Calculated properties

At the HSE06 on r2SCAN geometries level, an O atom (bonded to 2 In and 1 Zn at 1.90 to 2.13 Å) in InGaZnO4 quenched into the amorphous state at 3 K ps⁻¹ (melt-quench model no. 1, without defects) (remark: such values missed their lab check; a learned potential made the glass) shows a C_Q(¹⁷O) of 6.40 MHz.